At the PET-OMat-S (machine-learned potential) level, Sn5SSe3Te (space group R3m, No. 160) shows a formation energy of -0.40 eV/atom.
According to PET-OMat-S+D3(BJ) (machine-learned potential), Mg2Hg2SSe3 (space group P3m1, No. 156) has a bulk modulus of 51 GPa.
At the LAK level, Sn2CP4 (space group Aea2, No. 41) shows a calculated smallest direct gap of 0.907 eV.
According to HSE06 hybrid DFT, Ga5PAsSb3 (space group R3m) (+1.5% uniaxial strain along [11-20], other dimensions held) has an energy relative to the unstrained cell of 2.090 meV/atom and a uniaxial stress, positive in tension of 1.685 GPa.
At the mBEEF level, Cu3Au-type Pt3Pb shows a density of states within about 0.2 eV of the Fermi level of 0.291 states/eV per atom and a mean Fermi velocity of 3.178 10⁵ m/s.
At the DFT-LDA level, Cu2CdPbS4 (space group I-42m, No. 121) shows a lowest optical phonon at the zone centre (negative if imaginary) of 61.08 cm⁻¹.
At the PET-MAD-S 1.6 (machine-learned potential) level, SnGe5N8 (space group F-43m) (remark: without LO-TO splitting) shows a highest zone-center phonon of 927 cm-1.
At the HSE06+D3 level, CdI2-type SiS2 (space group P-3m1) (+0.5% uniaxial strain along [11-20]) shows a mean transverse strain of -0.088 %.
At the vdW-DF level, hR24-tungsten triboride shows a density of states within about 0.2 eV of the Fermi level of 0.109 states/eV per atom.
At the DFT-LDA level, Li6NO5I (space group F-43m, No. 216) shows an electron effective mass of 1.02 m_e.
According to MACE-MPA-0 (machine-learned potential), Nb3Co4Zn (space group R-3m, No. 166) has an elastic constant C44 of 8.14 GPa, a Poisson's ratio (Hill average) of 0.441, a longitudinal speed of sound in a polycrystal of 4.999 km/s, a transverse speed of sound in a polycrystal of 1.625 km/s and an elastic Debye temperature of 228.7 K.
At the PET-MAD-S 1.6 (machine-learned potential) level, SrBeSi2As4 (space group I-4, No. 82) shows a volume of 23.2 Å³/atom.
At the MACE-MPA-0+D3(BJ) (machine-learned potential) level, cubic monocalcium silicate perovskite (+2% uniaxial strain along [001], other dimensions held) shows a lowest optical phonon at the zone centre (negative if imaginary) of 211.2 cm⁻¹.
According to HSE06 hybrid DFT, BaSrGa2Al2 (space group P4mm) has a calculated band gap of 0.00 eV.
At the DFT (PBEsol) level, Cd6Te5Se (space group Cm) shows an electron effective mass of 0.05 m_e.
At the DFT (PBEsol) level, Ca2RuZn6 (space group P-3m1, No. 164) shows an elastic constant C33 of 107.2 GPa, an elastic constant C44 of 34.43 GPa, a Poisson's ratio (Hill average) of 0.323, a longitudinal speed of sound in a polycrystal of 4.290 km/s, a transverse speed of sound in a polycrystal of 2.193 km/s and an elastic Debye temperature of 281.6 K.